Formula, Space group, Method, Remark, Result, experiment
Tl₆SI₄, "P4/mnc, No. 128", B3LYP, it relaxed far from the starting structure, computed minimum vertical gap between the valence and conduction bands 3.07 eV, band gap = 2.1 eV
Bi4Si3O12, I-43d, BLYP, -, polycrystalline shear modulus G 45.2 GPa; isotropic modulus of elasticity E 102 GPa; isotropic Poisson's ratio 0.132; C11 108 GPa; C12 15.4 GPa; C13 15.4 GPa, -
tetragonal potassium trifluorocuprate(II), "I4/mcm, No. 140", PBE0, -, lattice parameter along the a axis 5.936 Å; unit-cell edge length c 7.837 Å, "a = 5.855, c = 7.852 Å (tetragonal distorted perovskite, X-ray diffraction)"
ilmenite magnesium titanium trioxide, -, AM05, -, lattice parameter along the a axis 5.055 Å; unit-cell edge length c 13.897 Å, "a = 5.054, c = 13.898 Å (geikielite, ilmenite type, 299 K, X-ray diffraction)"